CoNi4As2 in Pnnm | r2SCAN | total magnetic moment per atom: 0.00 μB per atom
Li2NiCoO4 in P2/m | r2SCAN (remark: the magnetic order is undecided) | total magnetic moment per atom: 0.12 μB per atom
GaOF in Pmmn | r²SCAN+rVV10 | total magnetic moment per atom: 0.00 μB per atom
AuVO4 in C2/c | PBE | total magnetic moment per atom: 0.00 μB per atom
Zr2Ti2As3 in I213 | r2SCAN (remark: the magnetic order is undecided) | total magnetic moment per atom: 0.05 μB per atom
UAl4 in Imma | r2SCAN | total magnetic moment per atom: 0.00 μB per atom
SrI2 in Pca21 | r²SCAN+rVV10 | total magnetic moment per atom: 0.00 μB per atom
ThSiI in P-3m1 | r²SCAN+rVV10 | total magnetic moment per atom: 0.00 μB per atom
PtV2Br6 in P-31m | r²SCAN+U+rVV10 | total magnetic moment per atom: 0.00 μB per atom
Na3LaP2 in P-3m1 | r2SCAN | total magnetic moment per atom: 0.00 μB per atom
Mn3Cu3As2N in P-62m | r2SCAN | total magnetic moment per atom: 0.00 μB per atom
Ac2Te2Se in R-3m | r²SCAN+rVV10 | total magnetic moment per atom: 0.00 μB per atom
Pt2TeI6 in P-1 | r²SCAN+D4 | total magnetic moment per atom: 0.00 μB per atom
TiVPdSb3 in R3c | r2SCAN | total magnetic moment per atom: 0.39 μB per atom
CsBaPaZrO6 in F-43m | r2SCAN | total magnetic moment per atom: 0.00 μB per atom
ScMn6Sn6 in P6/mmm | PBE | total magnetic moment per atom: 0.98 μB per atom
RbEuNb2O6 in Fm-3m | r2SCAN | total magnetic moment per atom: 0.67 μB per atom
tetradymite (Bi2Te2S) in R-3m | r²SCAN+D4 | total magnetic moment per atom: 0.00 μB per atom
Mo4PtB4 in P-4m2 | PBE | total magnetic moment per atom: 0.00 μB per atom
Pm3Y2S4 in P-3m1 | r²SCAN+rVV10 (remark: 4f moments left out) | total magnetic moment per atom: 0.12 μB per atom
LiHfIrSn in P4mm | r2SCAN | total magnetic moment per atom: 0.00 μB per atom
PbF2 in P63mc | HSE06 | total magnetic moment per atom: 0.00 μB per atom
Cs4AgCl5 in Amm2 | r²SCAN+rVV10 | total magnetic moment per atom: 0.00 μB per atom
Ni6SiSe4 in I4/mmm | r²SCAN+rVV10 (remark: the magnetic order is undecided) | total magnetic moment per atom: 0.00 μB per atom